Simulation summary

1. H-containing amorphous SiOCN (11 at.% H, simulated as Si40O40N18C10H14), reaction Si-C + HBr → Si-Br + H-C of one molecule with one Si-C bond, 2.03 Å Si–C bond, the one site taken for a low TS, attacked Si neighbours 1 O, 1 N and 2 C, leaving C neighbours 4 Si, 99°, 115° and 116° to the bond: r²SCAN on r²SCAN+rVV10 geometries (remark: barely checked against measurements; the glass is a bond-switching model; probably about 0.2 eV too low, to judge by coupled cluster on molecules; the highest of 2 saddles) relative TS energy ΔE_TS (w.r.t. the gas-phase reactant and guest-free glass) 1.07 eV, activation energy E_a from the lowest-energy pre-reaction state at the bond 1.30 eV
2. amorphous As2Se3, reaction Se-Se + HF → Se-F + H-Se of one molecule with one Se-Se bond, at one 2.33 Å bond picked as typical, with the attacked Se bonded to 1 Se and 1 As, and the leaving Se to 1 Se and 1 As at an angle of 103° to the bond: rev-vdW-DF2 on r²SCAN+rVV10 geometries (remark: barely checked against measurements; a learned potential made the glass; probably about 0.2 eV too low, to judge by coupled cluster on molecules; the highest of 2 saddles) relative TS energy ΔE_TS (w.r.t. the gas-phase reactant and guest-free glass) 1.63 eV, activation energy E_a from the lowest-energy pre-reaction state at the bond 2.07 eV
3. SiO2(101) surface (α-cristobalite) bearing 4.9 OH/nm² as single silanols, reaction O-H* + Ta(NMe2)5 → O-Ta(NMe2)4* + HNMe2 (first ligand exchange), slab model with a 1.63 nm² lateral cell: RPBE//r²SCAN+rVV10 (remark: r2SCAN+rVV10 missed its lab check on barriers; a lower path may exist; the saddle may be that of another motion) transition-state energy relative to the separated reactants 0.98 eV, E_a,rev (largest minimum-to-saddle rise) 0.45 eV
4. Hf2Si2O5N2 with an amorphous structure, reaction Si-O + HCl → Si-Cl + H-O of one molecule with one Si-O bond, lowest-lying among such bonds considered: PBE0-D3(BJ) on r²SCAN+rVV10 geometries (remark: barely checked against measurements; a learned potential made the glass; probably about 0.2 eV too low, to judge by coupled cluster on molecules; the search is unsure in glasses with a metal; the molecule may have easier ways to react; the attacked bond doesn't fully break; a higher saddle may lie on the way) relative TS energy ΔE_TS (w.r.t. the gas-phase reactant and guest-free glass) 0.52 eV
5. amorphous TiSi2O6, reaction Si-O + NH3 → Si-NH2 + H-O of one molecule with one Si-O bond, mean over 3 typical bonds: r²SCAN+rVV10 (remark: barely checked against measurements; a learned potential made the glass; probably about 0.2 eV too low, to judge by coupled cluster on molecules; the search is unsure in glasses with a metal; at some sites the attacked bond doesn't fully break; at some sites it includes a lasting rearrangement of the glass) relative TS energy ΔE_TS (w.r.t. the gas-phase reactant and guest-free glass) 1.72 eV
6. amorphous phosphosilicate with a 1:8 phosphorus-to-silicon atom ratio (represented by Si32P4O74), reaction P=O + H2 → P(H)-OH of one molecule with one P=O bond, typical-bond average, N = 3: rev-vdW-DF2 on r²SCAN+rVV10 geometries (remark: barely checked against measurements; the glass is a bond-switching model; probably about 0.2 eV too low, to judge by coupled cluster on molecules) relative TS energy ΔE_TS (w.r.t. the gas-phase reactant and guest-free glass) 2.15 eV, activation energy E_a from the lowest-energy pre-reaction state at the bond 2.26 eV
7. hydrogenated amorphous silicon-carbon alloy (a-SiC:H) with 42 at.% H (model composition Si40C44H60), reaction Si-Si + CH3OH → Si-OCH3 + H-Si of one molecule with one Si-Si bond, bond length 2.4 Å, site chosen for a low transition state and low product, attacked atom Si (3 C, 1 Si), leaving atom Si (3 C, 1 Si, at 96°, 101° and 118° to the bond): rev-vdW-DF2 on r²SCAN+rVV10 geometries (remark: barely checked against measurements; the glass is a bond-switching model; probably about 0.2 eV too low, to judge by coupled cluster on molecules) relative TS energy ΔE_TS (w.r.t. the gas-phase reactant and guest-free glass) 1.22 eV, activation energy E_a from the lowest-energy pre-reaction state at the bond 1.63 eV
8. La2Si2O7 with an amorphous structure, reaction Si-O + HBr → Si-Br + H-O of one molecule with one Si-O bond, for one 1.66 Å Si–O bond chosen for its low-energy transition state, attacked Si coordinated by 4 O, leaving O by 2 Si, Si–O–Si angle 123°: rev-vdW-DF2 on r²SCAN+rVV10 geometries (remark: barely checked against measurements; a learned potential made the glass; other bonds change too; probably about 0.2 eV too low, to judge by coupled cluster on molecules; the search is unsure in glasses with a metal; the highest of 2 saddles) relative TS energy ΔE_TS (w.r.t. the gas-phase reactant and guest-free glass) 1.26 eV
9. a-Si:H supercell of composition H12Si108 (hydrogen atomic fraction 10%), reaction Si-H + HCl → Si-Cl + H2 of one molecule with one Si-H bond, reacting bond 1.49 Å long, chosen for a low transition-state energy, attacked atom Si bonded to H (1.49 Å) and three Si (2.40, 2.44, 2.47 Å), leaving atom H bonded to 1 Si: r²SCAN+rVV10 (remark: barely checked against measurements; a learned potential made the glass; other bonds change too; some cells of the glass have a lower form; probably about 0.2 eV too low, to judge by coupled cluster on molecules; the highest of 2 saddles; a higher saddle may lie on the way) relative TS energy ΔE_TS (w.r.t. the gas-phase reactant and guest-free glass) 0.59 eV